First-principles data

At the optB88-vdW//rev-vdW-DF2 level, the reaction CHCCC* → CHC* + C2* on Ru(0001) (remark: not checked against measurements) shows a reaction energy with each species adsorbed separately of -0.15 eV.
According to rev-vdW-DF2, the reaction Rh(cyclo[CH2CH2CHCHCH2CHCHCH])(EtCp)* → Rh(EtCp)* + cyclo[CH2CH2CHCHCH2CHCHCH]* on Rh(211) (remark: this method puts whole depositions too far uphill) has a reaction energy with each species adsorbed separately of -0.98 eV.
According to rev-vdW-DF2, the reaction Mo(HBr)NBr* → MoNBr* + HBr* on Mo/N-terminated β-Mo2N(001) (remark: this method puts whole depositions too far uphill) has a reaction energy with each species adsorbed separately of -0.19 eV.
According to r²SCAN+rVV10, the reaction HfCp2Cl2 → C10H9Cl2Hf* + H* (by C-H scission; HfCp2Cl2 = dichlorobis(cyclopentadienyl)hafnium) on clean (110) surface of molybdenum (1.12 nm² periodic slab model) (remark: not checked against measurements) has a ΔE, separated reactants → adsorbed products, annealed surface of -4.61 eV.
According to optB88-vdW//r²SCAN+rVV10, the reaction O-H* + Hf(NEtMe)4 → O-Hf(NEtMe)3* + HNEtMe (Hf(NEtMe)4 = tetrakis(ethylmethylamido)hafnium) on dried amorphous SiO2, with strained, exposed Si and 1.4 free OH per nm² (1.45 nm² cell) (remark: not checked against measurements; one patch of a glass that a learned potential made; the path is probably at a poor site; the slab has a lower form) has a reaction energy to the adsorbed products, relative to the separated reactants of -2.54 eV, an overall reaction energy, separated reactants to separated products of -1.92 eV and a byproduct desorption energy, E_des of 0.62 eV.
At the HSE06-D3(BJ)//r²SCAN+rVV10 level, the etch step F2(g) → 2 F (together on the site's own Si), with the surface's Ge-Si and Si-H parted (the first reaction of F2 near the Si-Ge dimer bond of (*Ge)2(*GeH)SiH) on Si0.5Ge0.5(100)-(2×1), with one H on each dimer atom (at a site where one Ge atom starts bonded to H at 1.54, Si at 2.40, Si at 2.41, Si at 2.44 Å, 1.22 nm² cell) (remark: not checked against measurements; one random arrangement of the alloy; other bonds change too) shows a reaction energy relative to the separated reactants of -7.15 eV.
According to optB88-vdW//rev-vdW-DF2, the dissociation of SiBr2I* into SiBrI* and Br* on Si-terminated hexagonal MoSi2(10-11) (remark: not checked against measurements; the surface itself rearranges) has a reaction energy with each species adsorbed separately of -0.79 eV.
At the optB88-vdW//rev-vdW-DF2 level, AlCl4(a) → AlCl3(a) + Cl(a) on RhAl(110)-Al/Rh (remark: this method puts whole depositions too far uphill) shows a reaction energy with each species adsorbed separately of -0.33 eV.
At the RPBE//rev-vdW-DF2 level, the SiF3N(CH3)2* fragmentation step giving N(CH3)2* + SiF3* on a CoSi(100) slab with an Co/Si mixed termination (remark: not checked against measurements) shows a reaction energy with each species adsorbed separately of -0.72 eV.
According to r²SCAN+rVV10, the etch step (*Si)2GeF2 + F2(g) → (*Si)GeF3 + *SiF (F2 breaking the Ge-Si back bond; once the site has reacted with 1 F2; Ge in place of the reacting Si atom) on Si(100)-(2×1):F with one F on each dimer atom (in-plane supercell area: 1.18 nm2) (remark: not checked against measurements; a ligand bridges two atoms, which the equation doesn't show; other bonds change too) has a reaction energy relative to the separated reactants of -5.94 eV.
According to ωB97M-V//r²SCAN+rVV10, the reaction NH2* + aniline → NHPh* + NH3 on AlN(0001), with NH2 on three in four of the top Al atoms and NH3 on the rest (1.00 nm² cell) (remark: not checked against measurements; the polar slab has an unscreened field) has a reaction energy to the adsorbed products, relative to the separated reactants of -0.01 eV.
At the rev-vdW-DF2 level, the elementary step TaF5* + SiI3* → TaF4* + SiFI3* on Si-terminated TaSi2(10-12) (remark: this method puts whole depositions too far uphill) shows a reaction energy with each species adsorbed separately of 0.54 eV.
At the optB88-vdW//r²SCAN+rVV10 level, the reaction C5H13O2Si* + H* → C3H8 + C2H6O2Si* at a full inhibitor layer of trimethoxy(propyl)silane (bound by Si(nPr)(OMe)3 + H* → SiC5H13O2* + CH4O; 1.8 per nm²) on TiN(111), with a full layer of O in the places of the next N, and H on one O in three (1.62 nm² cell) (remark: r2SCAN+rVV10 missed its lab check on layers' densities and losses) shows an energy change of reaction, with the gaseous product released from the surface of 0.64 eV.
At the rev-vdW-DF2//r²SCAN+rVV10 level, the reaction O-[C4H12NSi]* + Hf(OtBu)4 → O-Hf(OtBu)3* + [C4H12NSi]OtBu (Hf(OtBu)4 = tetrakis(tert-butoxo)hafnium) at a full inhibitor layer of bis(dimethylamino)dimethylsilane (bound by SiMe2(NMe2)2 + H* → SiC4H12N* + C2H7N; 1.7 per nm²) on amorphous HfO2 with 6.7 OH/nm² (1.19 nm² periodic slab model) (remark: not checked against measurements; one patch of a glass that a learned potential made) shows a reaction energy to the adsorbed products, relative to the separated reactants of 0.19 eV.
According to optB88-vdW//r²SCAN+rVV10, the reaction RuCp2 → Ru(C5H5)* + C5H5* (RuCp2 = bis(cyclopentadienyl)ruthenium) on clean (111) surface of copper (0.88 nm² periodic slab model) (remark: not checked against measurements) has a reaction energy to the adsorbed products, relative to the separated reactants of -0.24 eV.
According to optB88-vdW//rev-vdW-DF2, *COH → *CO + *H on NbSi2(10-12) (Si-terminated) (remark: not checked against measurements) has a reaction energy with each species adsorbed separately of -0.95 eV.
At the rev-vdW-DF2 level, the reaction CHNC* → CH* + CN* on Si-terminated IrSi(011) (axes b < a < c) (remark: not checked against measurements) shows a reaction energy with each species adsorbed separately of 0.43 eV.
At the rev-vdW-DF2 level, CH2CHCHCCCH2(a) → CH2CCCHCHCH(a) + H(a) on IrAl(110)-Al/Ir (remark: not checked against measurements) shows a reaction energy with each species adsorbed separately of -0.02 eV.
According to rev-vdW-DF2, the elementary step CH2* → CH* + H* over the silicon-terminated (021) facet of C49-phase TiSi2 (axis convention a < c < b) (remark: not checked against measurements) has a reaction energy with each species adsorbed separately of -0.33 eV.
According to RPBE//rev-vdW-DF2, Ta(NH3)F3* decomposition to TaF3* and NH3* over the N-terminated (10-11) facet of epsilon-TaN (remark: this method puts whole depositions too far uphill) has a reaction energy with each species adsorbed separately of -0.64 eV.
At the r²SCAN+rVV10//rev-vdW-DF2 level, the reaction Co(CH3CH(CH2)CH3)Cl* + H* → CoCl* + CH3CH(CH3)CH3* on Al/Co-terminated CoAl(110) (remark: this method puts whole depositions too far uphill; the energy of spin polarization is rev-vdW-DF2's; the program warned about an electronic state; the slab's lower magnetic state isn't used) shows a reaction energy with each species adsorbed separately of 0.15 eV.
According to rev-vdW-DF2//r²SCAN+rVV10, the reaction O-H* + WF6 → O-WF5* + HF (first ligand exchange) on hydroxylated monoclinic ZrO2(-111), with 4.5 bridging OH per nm² (computational cell spanning 1.33 nm^2) (remark: not checked against measurements; other bonds change too) has an overall reaction energy ΔE (isolated reactants → isolated products) of -2.05 eV, an energy of reaction with all products still adsorbed, relative to the isolated reactants of -2.60 eV and an energy cost of releasing the product molecule from the surface into the gas phase of 0.55 eV.
According to r²SCAN+rVV10, the reaction Ru(tmm)(CO)3 → Ru(tmm)(CO)2* + CO* (Ru(tmm)(CO)3 = tricarbonyl(trimethylenemethane)ruthenium) on bare Pt(111) (1.07 nm² cell) (remark: not checked against measurements; its electronic state is in doubt) has a ΔE, separated reactants → adsorbed products, annealed surface of -3.88 eV.
At the HSE06-D3(BJ)//r²SCAN+rVV10 level, the reaction O-H* + MoOF4 → O-MoOF3* + HF at a full inhibitor layer of aniline (bound by aniline + OH* → C6H6N* + H2O; 4.5 per nm²) on amorphous Al2O3 with 7.2 OH/nm² (1.11 nm² periodic slab model) (remark: not checked against measurements; includes a rearrangement of the surface; one patch of a glass that a learned potential made; other bonds change too; the slab has a lower form) shows an overall reaction energy, separated reactants to separated products of -0.27 eV.
According to optB88-vdW//rev-vdW-DF2, the decomposition of adsorbed Ir(acac)(CO)2 to adsorbed Ir(CO)2 and adsorbed acetylacetonate on the (111) surface of iridium (acac: acetylacetonate) (remark: this method puts whole depositions too far uphill) has a reaction energy with each species adsorbed separately of 0.43 eV.
At the HSE06-D3(BJ)//r²SCAN+rVV10 level, the reaction Ga(CH3)3(g) + H* → Ga(CH3)2* + CH4(g) (exchange with a surface group; the molecule's C atom bonds to the surface group's H atom, and the rest of the molecule stays on the surface) at a surface Ga atom on hydrogen-terminated GaN(0001) surface (fractional H surface coverage 0.75, slab supercell with 1.05 nm² surface area per side) (remark: not checked against measurements; other bonds change too; the product isn't quite the equation's) shows a reaction energy ΔE, separated reactants → separated products of 0.16 eV, an E(adsorbed products) − E(separated reactants), before desorption of 0.01 eV and an E_des (product) of 0.15 eV.
At the r²SCAN+rVV10//rev-vdW-DF2 level, the elementary step W(cyclo[CCHCHCHCH])(ads) → W(ads) + cyclo[CCHCHCHCH](ads) on the W(110) surface (remark: this method puts whole depositions too far uphill) shows a reaction energy with each species adsorbed separately of -0.05 eV.
According to r²SCAN+rVV10//rev-vdW-DF2, the reaction SiClN(CH3)2(a) → SiN(CH3)2(a) + Cl(a) on δ-Ni2Si(100), Ni termination, b < a < c axis convention (remark: not checked against measurements) has a reaction energy with each species adsorbed separately of 0.09 eV.
At the optB88-vdW//rev-vdW-DF2 level, the surface reaction Al(N(CH3)2)Br(ads) → Al(N(CH3)2)(ads) + Br(ads) on Al3Ti(110) with Al termination (remark: this method puts whole depositions too far uphill) shows a reaction energy with each species adsorbed separately of 0.87 eV.
At the r²SCAN+rVV10//rev-vdW-DF2 level, the elementary step CH3NH* → CH3N* + H* on the Al-terminated (110) surface of γ-TiAl (remark: not checked against measurements; the slab's lower magnetic state isn't used) shows a reaction energy with each species adsorbed separately of -0.63 eV.
According to r²SCAN+rVV10//rev-vdW-DF2, the reaction Rh(C2H4)2(Cp)* + H* → Rh(C2H4)2* + CpH* on Si-terminated MnP-type RhSi(011) (axes b < a < c) (remark: this method puts whole depositions too far uphill) has a reaction energy with each species adsorbed separately of -2.30 eV.
According to optB88-vdW//rev-vdW-DF2, the reaction SiCH3* → CH3* + Si* on Ru/Si-terminated CsCl-type RuSi(110) (remark: not checked against measurements) has a reaction energy with each species adsorbed separately of 0.97 eV.